Calculated properties

We ran r2SCAN on W substituting for Cu at the coincidence interface of Al-terminated θ-CuAl₂(001) with Ta-terminated WC-type TaN(0001) (solute on an Cu site 3.1 Å from the interface, one per 1.08 nm², 3:15 cell match, 15° rotation, TaN strain 0.1% and -3.7%) (remark: not checked against measurements; an idealized interface, with no sites tried inside the TaN) and found that its segregation energy from substitutional solution in the CuAl₂ bulk (negative when the solute is bound) is -1.38 eV.
We ran r2SCAN on Cu-site Ge at the symmetric tilt grain boundary with (112) boundary plane and [1-10] tilt axis in θ-CuAl₂ (substituted for Cu where the boundary is most open, one solute atom per 0.83 nm² of grain boundary) (remark: not checked against measurements) and found that its segregation energy from substitutional solution in the CuAl₂ bulk (negative when the solute is bound) is 0.02 eV.
We ran r2SCAN on W substituting for Al at the coincidence interface of Al-terminated θ-CuAl2(001) with O-terminated α-quartz SiO2(0001) (substituting on the most open Al site, one solute atom per 1.08 nm², matched at 3:5 surface cells, rotated by 15°, SiO2 strained by 3.5% and -0.4%) (remark: not checked against measurements; an idealized interface, with no sites tried inside the SiO2; the partner has distorted) and found that its segregation energy from substitutional solution in the CuAl₂ bulk (negative when the solute is bound) is 0.55 eV.
When Ti substituting for Al at the coincidence interface of Al-terminated θ-CuAl2(001) with Ti(0001) (A = 1.08 nm² per solute, coincidence lattice of 3:15 surface meshes, azimuthal rotation 15°, Ti strained by 0.1% and -3.6%) is calculated with RPBE (remark: not checked against measurements; an idealized interface, with no sites tried inside the Ti; the partner has distorted; the interface was relaxed in a higher electronic state), the min E_seg vs. substitutional solute in bulk CuAl₂ (E_seg < 0: segregation favored) is -0.17 eV.